| compound | space group | theory | result |
|---|---|---|---|
| Pt2IrRh | P4mm | r2SCAN | Rh 4d electron count per atom (filled states) 8.1; occupied Rh 4d band center relative to the Fermi level -3.29 eV; Ir 5d electron count per atom (filled states) 7.8; occupied Ir 5d band center relative to the Fermi level -3.84 eV; Pt 5d electron count per atom (filled states) 8.9; occupied Pt 5d band center relative to the Fermi level -3.67 eV |
| SrF3 | P21/m | r2SCAN | F 2p electron count per atom (filled states) 5.5; occupied F 2p band centre relative to the VBM -1.18 eV |
| Ni3TaSe4 | P-43m | r2SCAN | Ni 3d electron count per atom (filled states) 8.8; occupied Ni 3d band center relative to the Fermi level -1.78 eV; Ta 5d electron count per atom (filled states) 4.2; occupied Ta 5d band center relative to the Fermi level -3.32 eV; Se 4p electron count per atom (filled states) 4.5; occupied Se 4p band center relative to the Fermi level -3.90 eV |
| Fe4Y3B4C3 | I4/mmm | r2SCAN | Y 4d electron count per atom (filled states) 1.9; occupied Y 4d band center relative to the Fermi level -3.36 eV; Fe 3d electron count per atom (filled states) 6.7; occupied Fe 3d band center relative to the Fermi level -2.37 eV; B 2p electron count per atom (filled states) 2.6; occupied B 2p band center relative to the Fermi level -4.13 eV |
| Zr6SbN | R-3 | r2SCAN | N 2p electron count per atom (filled states) 4.1; occupied N 2p band center relative to the Fermi level -5.24 eV |
| Y4Au3In | P4/mmm | r2SCAN | Y 4d electron count per atom (filled states) 2.1; occupied Y 4d band center relative to the Fermi level -2.53 eV; Au 5d electron count per atom (filled states) 9.6; occupied Au 5d band center relative to the Fermi level -4.98 eV; In 5s electron count per atom (filled states) 1.2; occupied In 5s band center relative to the Fermi level -5.93 eV |
| C40 Sn2Hf | - | r2SCAN | Hf 5d electron count per atom (filled states) 3.2; occupied Hf 5d band center relative to the Fermi level -1.97 eV; Sn 5s electron count per atom (filled states) 1.4; occupied Sn 5s band center relative to the Fermi level -7.30 eV; Sn 5p electron count per atom (filled states) 2.7; occupied Sn 5p band center relative to the Fermi level -3.24 eV |
| PdAgBa3O6 | R-3c | r2SCAN | O 2p electron count per atom (filled states) 5.1; occupied O 2p band center relative to the Fermi level -2.41 eV |
| Sc8P3Te3Se | R-3m | r2SCAN | Sc 3d electron count per atom (filled states) 1.9; occupied Sc 3d band center relative to the Fermi level -2.65 eV; P 3p electron count per atom (filled states) 4.1; occupied P 3p band center relative to the Fermi level -3.63 eV; Te 5s electron count per atom (filled states) 1.7; occupied Te 5s band center relative to the Fermi level -12.40 eV |
| TcRb2Br5Cl | I4mm | r2SCAN+rVV10 | Cl 3p electron count per atom (filled states) 5.5; occupied Cl 3p band centre relative to the VBM -2.16 eV |
| Ca2Co3Ge5 | C2/c | r2SCAN | Co 3d electron count per atom (filled states) 8.0; occupied Co 3d band center relative to the Fermi level -1.65 eV; Ge 4s electron count per atom (filled states) 1.5; occupied Ge 4s band center relative to the Fermi level -8.76 eV; Ge 4p electron count per atom (filled states) 3.1; occupied Ge 4p band center relative to the Fermi level -3.35 eV |
| FeLi6Br8 | I4/mmm | r2SCAN+U | Fe 3d electron count per atom (filled states) 6.2; occupied Fe 3d band centre relative to the VBM -3.40 eV; Br 4p electron count per atom (filled states) 5.7; occupied Br 4p band centre relative to the VBM -1.88 eV |